First-principles data

GAM run on Nb3Ta2HfN6 in P-6m2, neutral C_i defect, 48-atom supercell finished: average DOS within approximately ±0.4 eV of the Fermi level = 0.238 states/eV per atom
GGA-PBEsol run on Si7C5Ge2 in Imm2, neutral Si interstitial, 28-atom cell, from the pure elements finished: E_f = 2.08 eV
GGA-PBEsol run on Hg5S2Se2Te in I-4m2 finished: average volume per atom = 28.6 Å³ per atom
GGA-PBEsol run on Ni5CoFe6 in P4/mmm, Pt_Co defect, site fraction 1/4 finished: substitution energy = -0.42 eV